First-principles data

Formula  Space group  System  Method  Distance between Cu and its nearest neighbor O in the +3 charge state [angstrom]  Magnitude of the Cu displacement from its lattice site for defect charge +3 [angstrom]  Distance between Cu and its nearest neighbor O in the 0 charge state [angstrom]  Magnitude of the Cu displacement from its lattice site for defect charge 0 [angstrom]  Distance between Cu and its nearest neighbor O in the -1 charge state [angstrom]  Magnitude of the Cu displacement from its lattice site for defect charge -1 [angstrom]
Aurivillius-phase SBT  Cmc21  Cu_Bi  DFT (r2SCAN)  1.83  0.87  1.82  1.17  1.91  1.04